First-principles data

Formula	Space group	Case	Theory	Result
CaRh$_2$O$_6$	P$\bar{3}$1m	-	MACE-MPA-0 (machine-learned potential)	shear modulus (Hill average) 37.16 GPa; Young's modulus (Hill average) 98.31 GPa; elastic constant C11 197.6 GPa; elastic constant C12 91.18 GPa; elastic constant C13 68.52 GPa; elastic constant C33 83.60 GPa
InTaO4	Cmmm	+2% uniaxial strain along [100], other dimensions held	HSE06	calculated band gap 3.94 eV
Y2NiP	Amm2	-	mBEEF	volume 20.4 Å³/atom
Ca$_2$SeF$_2$	I4/mmm	-	LDA	mean electron effective mass 0.57 m_e
PbZn$_3$SeTe$_3$	Pmm2	-	PBEsol	formation energy -0.33 eV/atom
CaMg$_3$Te$_4$	Pm$\bar{3}$m	-	vdW-DF3-opt2	highest zone-centre vibration of the computed cell 217.9 cm⁻¹; energy of mixing from CaTe and MgTe in the Fm-3m structure 36.62 meV/atom
ScZrTaO$_6$	P4$_2$nm	biaxially strained by +1.2% in the (001) plane	HSE06	volume 12.3 Å³/atom
Ca$_4$AsSbO	I4mm	-	GW (G0W0 from PBE)	calculated smallest direct gap 2.487 eV